DFT results

Ba2HfTiO6 (space group Fm-3m) was studied in DFT (r2SCAN), where its computed VBM–CBM gap equals 2.85 eV. In the lab, BaHf0.5Ti0.5O3 (alloy, amorphous) shows an optical gap of 4.6 eV (film, direct allowed transition fit, spectroscopic ellipsometry).

Within DFT (PBE), PbCaTi2O6 (space group Pmm2, #25) (remark: doubtful: it includes the strain energy of another functional's geometry) is found to have an E_f of -2.73 eV per atom.